Task: estimate the LDA result for Zn3CdTe4 (P-43m).
Answer: volume 29 Å³ per atom